{"compound": "SnGeSe4", "system": "two-dimensional crystal", "method": "r²SCAN", "DOS within ~0.4 eV of E_F [states/eV per atom]": 0.113}
{"compound": "ZnV2O4", "space_group": "No. 156", "method": "r²SCAN", "cell parameter a [angstrom]": 5.922, "c [angstrom]": 14.57}
{"compound": "Ba3Hf3AsP5", "space_group": "No. 8", "method": "r²SCAN", "enthalpy of formation [eV per atom]": -1.32}
{"compound": "Na2Li2IrO4", "space_group": "No. 12", "method": "r²SCAN", "cell parameter a [angstrom]": 10.46, "lattice constant b [angstrom]": 3.195, "c [angstrom]": 7.608}